Fe3Rh5 (P4/mmm) / BEEF-vdW / DOS near EF (about ±0.2 eV) 1.323 states/eV per atom / near-EF spin polarization 12.97 % / maximum site-projected spin moment 2.421 Bohr magnetons
Sn2GePb (I-42d), +1.5% uniaxial strain along [001], other dimensions held / LDA / DOS near EF (about ±0.2 eV) 0.127 states/eV per atom
D022 NbAl3 (I4/mmm), +1% biaxial strain in the (110) plane / v2-sregTM / DOS near EF (about ±0.2 eV) 0.164 states/eV per atom / mean Fermi speed 2.856 10⁵ m/s
ZrNi2In5 (I4/mmm), biaxially strained by +1.5% in the (001) plane / AM05 / DOS near EF (about ±0.2 eV) 0.382 states/eV per atom / energy difference ΔE with respect to the unstrained lattice 4.507 meV atom⁻¹ / direction-averaged in-plane stress σip (positive for tension) 2.297 GPa
Mn2FeGa (P4/mmm) / MS2 / DOS near EF (about ±0.2 eV) 0.699 states/eV per atom / mean Fermi speed 2.754 10⁵ m/s / near-EF spin polarization -12.98 % / maximum site-projected spin moment 2.384 Bohr magnetons
ZrCr3Al2C2 (P3m1) / SCAN / DOS near EF (about ±0.2 eV) 0.581 states/eV per atom
CaAgTe2 (P4/mmm) / r²SCAN / DOS near EF (about ±0.2 eV) 0.497 states/eV per atom / mean Fermi speed 5.146 10⁵ m/s
L12 PtNi3, uniaxial strain ε = -1.5% along [110] / r²SCAN / DOS near EF (about ±0.2 eV) 1.187 states/eV per atom / mean Fermi speed 2.997 10⁵ m/s / near-EF spin polarization -73.77 % / maximum site-projected spin moment 0.852 Bohr magnetons / energy difference ΔE with respect to the unstrained lattice 1.866 meV atom⁻¹ / axial stress under uniaxial loading (tensile positive) -4.235 GPa
ZrTaAl (P6_3/mmc) / r²SCAN / DOS near EF (about ±0.2 eV) 0.360 states/eV per atom / G_VRH 76.40 GPa / Hill-averaged Young's modulus 194.7 GPa / elastic stiffness constant C11 253.6 GPa / elastic stiffness constant C12 115.3 GPa / elastic stiffness constant C13 57.87 GPa
AlMo3 (Immm) / r²SCAN / DOS near EF (about ±0.2 eV) 0.710 states/eV per atom / mean Fermi speed 3.966 10⁵ m/s
Fe4PdAl5 (P4/mmm) / PBEsol / DOS near EF (about ±0.2 eV) 0.861 states/eV per atom / near-EF spin polarization -57.63 % / maximum site-projected spin moment 0.781 Bohr magnetons / magnetocrystalline anisotropy K per atom (K > 0 for an easy axis) 0.009 meV atom⁻¹ / uniaxial magnetocrystalline anisotropy constant Ku (positive for easy axis) 0.126 MJ/m³ / orbital magnetic moment of the most magnetic element 0.034 Bohr magnetons
platinum(II) oxide (PtO) (P6_3mc) / OFR2 / DOS near EF (about ±0.2 eV) 0.650 states/eV per atom / mean Fermi speed 4.119 10⁵ m/s / energy per atom referenced to the P42/m structure 404.0 meV atom⁻¹